Mg$_5$Pt$_2$ (C2/c, monoclinic) by HISS => near-Fermi-level density of states (DOS, window half-width ≈ 0.4 eV) 0.305 states/eV per atom
AlB2-type ZrB$_2$, substitutional silver impurity at the zirconium site, 1 in 8 by HSE06 hybrid DFT => near-Fermi-level density of states (DOS, window half-width ≈ 0.4 eV) 0.131 states/eV per atom
MgSc$_2$In (Pmmm, orthorhombic) by DFT (PBEsol) => near-Fermi-level density of states (DOS, window half-width ≈ 0.4 eV) 0.941 states/eV per atom
La6NO5 (C2/m), Sr substituting for La (site 1 of 2), 1 in 18 by r²SCAN+SOC => near-Fermi-level density of states (DOS, window half-width ≈ 0.4 eV) 0.399 states/eV per atom